We ran PBE on ordered Zr0.5Ti0.5N (space group P4/mmm, tetragonal) and found that its N(E) within ~0.2 eV of EF is 0.429 states/eV per atom and its mean magnitude of the group velocity on the Fermi surface is 7.075 10⁵ m/s.
We ran PBEsol on Ce (space group P63/mmc) and found that its energy relative to fcc is 86.39 meV/atom.
When cubic BaPbO3 (space group Pm-3m) is calculated with LDA (remark: doubtful), the N(E) within ~0.2 eV of EF is 0.133 states/eV per atom.
We ran PBEsol on AlLiPI (space group P63mc, hexagonal) and found that its ΔHf is -0.17 eV per atom.
When ZrHf2S6 (space group P-3m1, trigonal) ([1-100] axis strained uniaxially by +1.5%) is calculated with GW (G0W0 from PBEsol), the calculated bandgap energy is 1.57 eV.
We ran PBE on InMg6LiO8 (space group P4/mmm, tetragonal) (remark: doubtful) and found that its direction-averaged hole mass mh (harmonic mean) is 1.549 m_0.
When ordered Si0.75Sn0.25 (space group Cm, monoclinic) is calculated with PBEsol, the ΔHf is 0.33 eV per atom.
When PdTiSi2 (space group P21/m, monoclinic) (-1.2% (100) biaxial strain) is calculated with LDA, the N(E) within ~0.2 eV of EF is 0.329 states/eV per atom, the total energy per atom referenced to zero strain is 2.557 meV/atom and the direction-averaged in-plane stress σip (positive for tension) is -2.381 GPa.
As measured, CuAl2 (I4/mcm) has a formation enthalpy of -9.75 kcal/mol, or -0.141 eV/atom (298 K). We ran PBE on CuAl2 (space group I4/mmm) and found that its ΔHf is -0.09 eV per atom.
When In3AlO6 (space group Cm) is calculated with MACE-MPA-0+D3(BJ) (machine-learned potential), the ΔHf is -2.02 eV per atom.
We ran PBE on MnMoO4 (space group Cmmm, orthorhombic) (at p = 5 GPa) and found that its N(E) within ~0.2 eV of EF is 0.506 states/eV per atom, its spin polarisation of the electronic states near the Fermi level is -34.48 % and its maximum spin magnetic moment on a single atom is 2.689 μ_B.
When BiCuH4 (space group Cmmm, orthorhombic) (at p = 2 GPa) is calculated with rev-vdW-DF2, the total density of states (TDOS) at EF is 0.202 states/eV per atom.
We ran MACE-MPA-0 (machine-learned potential) on Mg3Cd5O8 (space group Pm) and found that its ΔHf is -1.73 eV per atom.
Measurements on Mo (Im-3m) find a density of 10.22 g/cm³ (at STP). We ran PBEsol on hexagonal close-packed Mo and found that its theoretical density is 10.22 g cm⁻³, its avg. NN distance rNN is 2.732 Å, its unit-cell edge length a is 2.732 Å, its unit cell dimension c is 4.822 Å and its closest interatomic contact involving molybdenum is 2.732 Å.
When Al2LuScO6 (space group Pmma, orthorhombic) (at p = 2 GPa) is calculated with PET-OMAD-S (machine-learned potential), the V/N is 9.6 Å³ per atom.
We ran Stillinger-Weber (force field) on ZnHg3S2Se2 (space group P3m1, trigonal) (remark: without LO-TO splitting) and found that its maximum zone-center phonon frequency (no LO-TO splitting) is 412 1/cm.